{"formula": "c-silicon", "case": "Fe at an interstitial site, charge 0, spin 1, about Td symmetry, nucleus: Si with 4 Si at 2.34 to 2.36 Å, 4.74 Å from the atom with the most spin, mean of 4 alike", "xc": "HSE06 hybrid DFT", "Voronoi spin population of the atom [electrons]": 0.001, "Ns↑ − Ns↓ in the atom's PAW sphere [electrons]": -0.001, "p-orbital spin population in the atom's PAW sphere [electrons]": 0.002}